DFT results

Task: estimate the r²SCAN result for SnSiO4 in I4_1md, No. 109 (+1.2% biaxial strain in the (001) plane).
Answer: a-axis lattice constant 6.448 Å, unit-cell parameter c 5.864 Å, crystallographic density Dx 5.744 g/cm^3, average distance from each atom to its closest neighbor 1.811 Å, minimum distance from Sn to its nearest neighbors 2.031 Å and first-shell Sn bond distance (max.) 2.047 Å

Q: What does PET-MAD-S 1.6 (machine-learned potential) give for HfZrCN in P4/mmm, No. 123?
A: The formation enthalpy is -1.57 eV per atom.